Computed values

When RuCo3Ni2Si4 (Fmm2) is calculated with OFR2 (remark: doubtful: it includes the strain energy of another functional's geometry), the relative energy vs. P2/m ordering is 3.581 meV atom⁻¹. We ran HSE03+SOC on PtZrS4 (P-1) (remark: doubtful: it includes the strain energy of another functional's geometry) and found that its relative energy vs. P2/m ordering is -41.94 meV atom⁻¹. When Au4SnGeSb2 (Imma) (Imma order with 46% unlike pairs) is calculated with PET-MAD-S 1.6 (machine-learned potential) (remark: doubtful: it relaxed to a cell whose proportions differ from the given one's by over 8%), the relative energy vs. P2/m ordering is 0.482 meV atom⁻¹. When ZrHfCd2N4 (Imma) (Imma atomic arrangement with 62% mixed pairs) is calculated with r²SCAN+rVV10+SOC (remark: doubtful: it includes the strain energy of another functional's geometry), the relative energy vs. P2/m ordering is 109.3 meV atom⁻¹.